Computed values

[r2SCAN+rVV10 with HSE06 band edges] cubic ScSe(100)/tetragonal ThOS(001) interface (remark: this method failed a lab check: a barrier's change between two metals on one substrate): electron barrier = -0.41 eV, hole barrier = 2.26 eV
[r2SCAN+rVV10] Fd-3m SrPd2(111) on P-6m2 GaSe(0001): shortest distance across = 2.44 Å, interface dipole = -0.99 eV
[HSE06 with spin–orbit coupling] Ge0.96875Si0.03125/Sn0.03125Si0.96875 heterojunction (substrate: Si(001)): electron barrier from the first layer into the second = -0.388 eV, hole barrier from the first layer into the second = 0.876 eV, calculated first layer's gap = 0.483 eV, calculated second layer's gap = 0.971 eV
[r2SCAN+rVV10] monoclinic Ga2O3(100)/cubic MgSe(100) interface: work of separation = 0.47 J/m², shortest distance across = 2.07 Å, interface dipole = -0.03 eV